Computed values

crystal  symmetry  method  remark  result
Pmmn Cu3Sn(100) on Fm-3m Li3Sb(111)  -  r2SCAN+rVV10  this method failed a lab check: work of separation  work of separation 0.870 J/m2
I4/m Zr5Te4(100) on F-43m ZnS(110)  -  r2SCAN+rVV10  -  shortest distance across the interface 2.65 Å; interface dipole (ID) -0.118 eV
Pm-3m Ba3SnO(110) on Immm Nb3B4(001)  -  r2SCAN+rVV10  -  work of separation 1.36 J/m2; shortest distance across the interface 2.71 Å; contact potential difference V_CPD -2.30 eV
Ba4N2Br  R-3m  r2SCAN+rVV10  -  rigidity modulus 6 GPa; modulus of elasticity 17 GPa